DFT results

Compound, Space group, Theory, Result
C17H23NO4, P1, r2SCAN+rVV10, mean Bader charge (C) 0.17 e; mean Bader charge (H) 0.09 e; mean Bader charge (O) -1.07 e; mean Bader charge (N) -0.57 e
GaPdCoTi, F-43m, r²SCAN, states at the Fermi level per eV per atom of its element (Ti 3d) 0.72; states at the Fermi level per eV per atom of its element (Co 3d) 0.23; states at the Fermi level per eV per atom of its element (Pd 4d) 0.22; states at the Fermi level per eV per atom of its element (Ga 4s) 0.015; states at the Fermi level per eV per atom of its element (Ga 4p) 0.20
Co2Ti3SbP6O24, P1, r2SCAN+U, bulk over shear modulus 2.41; longitudinal sound speed 6.96 km/s; transverse sound speed 3.60 km/s; mean sound speed 4.03 km/s; Debye temperature 519 K; minimum lattice thermal conductivity 1.5 W/(m K)
Pd4CuZn5, P4/mmm, r²SCAN, volume 13.6 Å³/atom
cubic Laves phase Fe2Yb, Fd-3m, r²SCAN, mean Bader charge (Yb) 1.16 e; mean Bader charge (Fe) -0.58 e
C15H17ClN2, P-1, r2SCAN+rVV10, mean Bader basin volume (C) 9.0 Å³; mean Bader basin volume (H) 6.6 Å³; mean Bader basin volume (N) 16.8 Å³; mean Bader basin volume (Cl) 30.1 Å³
CaZnSnAs2, Cmc21, r²SCAN, mean Bader charge (Ca) 1.44 e; mean Bader charge (Zn) 0.53 e; mean Bader charge (Sn) 0.47 e; mean Bader charge (As) -1.22 e
CuMnInSe3, Cm, r2SCAN+rVV10, magnetic moment 0.00 μB/atom
Sr2Eu2Bi2O, I4/mmm, r2SCAN+rVV10, absorption of a small sphere in water (400 to 700 nm) 8.7 μm²/μm³; absorption of a small sphere in water (700 to 1350 nm) 3.4 μm²/μm³
RuFeSb6, C2/m, r2SCAN+rVV10, largest spin moment within a sphere 2.25 μB; best other order less best altermagnet -3.4 meV per magnetic atom
V2ScO6, Cm, r2SCAN+U, field gradient Vzz (Sc) 6.63 ×10²¹ V/m²; field gradient's asymmetry (Sc) 0.21; quadrupole coupling size (Sc) 35.3 MHz; highest NQR line (Sc) 7.53 MHz
IrAgLi2Cl8, P-1, HSE06, sizes of the largest moments within atomic spheres (Ir) 0.48 μB; sizes of the largest moments within atomic spheres (Ag) 0.35 μB; sizes of the largest moments within atomic spheres (Cl) 0.11 μB
YbZr2F11, Ibam, r²SCAN, energy above hull 13 meV/atom; cohesive energy 5.71 eV/atom; density 4.68 g/cm³; formation energy with spin-orbit coupling -4.066 eV/atom
RhMg2B6, Pbam, r²SCAN, nearest neighbours (B–B) 1.71 Å; nearest neighbours (Rh–B) 2.25 Å; nearest neighbours (Mg–B) 2.43 Å
K2W3O9(TeO3), P21/c, r²SCAN, electron density of states mass 3.8 m_e; effective density of conduction states at 300 K 1.9e+20 per cm³; distance to the next conduction band 0.00 eV; hole mass 7.5 m_e; hole density of states mass 7.4 m_e; effective density of valence states at 300 K 5e+20 per cm³
LuTl2LiBr6, P2_1/c, r2SCAN+rVV10, formation energy -1.57 eV/atom